Simulation summary

We ran HSE06 with spin-orbit coupling on SiTeS (P21/c) and found that its minimum direct gap minus fundamental gap from HSE06 with spin-orbit coupling is 0.09 eV and its HSE06 energy gap without minus with spin-orbit interaction is 0.04 eV.
When Be4B6O13 (#217) (temperature: 300) is calculated with Boltzmann equation in r2SCAN, the r²SCAN-calculated mean κ_ph at 300 K is 12.3 W/m·K, the r2SCAN BTE phonon thermal conductivity κ_ph in the direction of poorest heat conduction at 300 K is 12.27 W/m·K, the κ_L anisotropy (max/min) at 300 K from the r²SCAN phonon BTE is 1.00, the mean relative phonon linewidth at 300 K (BTE, r2SCAN) is 1.43 % and the relative coherence contribution to the lattice thermal conductivity at 300 K (BTE, r2SCAN) is 7.20 %.
When the (20-21) surface of CrTc2C2 (P63/mmc) (no spin) is calculated with DFT (r2SCAN), the surface energy is 3.30 J/m2.
When gahnite (ZnAl2O4) is calculated with DFT (r2SCAN), the magnetic moment is 0.00 μB/atom.
When Rb2GaAlSn4 (P21) is calculated with AMSET without the carriers' screening of phonons (r2SCAN's bands fitted to HSE06's, with spin-orbit coupling), the AMSET-calculated hole mobility μ_h at 600 K is 88 cm²/Vs, the AMSET-predicted Seebeck coefficient α at n_h = 10¹⁹ cm⁻³ and T = 600 K is 420 μV K⁻¹, the hole drift mobility along the second-best axis at T = 600 K from AMSET is 60 cm²/Vs, the polar optical phonon scattering rate of holes in the pure crystal at 600 K is 24.3 per ps, the POP share of the total hole scattering rate at 600 K (pure crystal) is 74 % and the hole conductivity σ_p from AMSET (10¹⁹ holes/cm³, 600 K) is 111 S/cm.
We ran DD-r2SCANH with spin-orbit coupling on GeB4O8 (#5) and found that its computed VBM–CBM gap is 9.88 eV.
When Cu6GeAs (#225) is calculated with r2SCAN with the coupling to phonons, the r2SCAN Sommerfeld coefficient is 7.88 mJ/(mol K²).
When CaSc4O6 (#63) is calculated with r2SCAN, for the best-conducting or the mean polarisation, the lowest plasmon excitation energy (polarization-averaged or polarized along the best-conducting direction) is 2.35 eV.
When Hf2GaC (#194) is calculated with DFT (r2SCAN), the average volume per atom is 16.2 Å^3/atom.
We ran DFT (r2SCAN) on the (311) surface of PdCdAs (#216) (remark: perhaps lowered by a distortion) and found that its surface energy is 0.69 J/m2.
We ran DFT (r2SCAN) on V6CoGa (Pm-3) and found that its average volume per atom is 12.8 Å^3/atom.
We ran r2SCAN+rVV10 on Cs2(NO3)Br (#62) and found that its computed minimum direct band gap is 3.83 eV.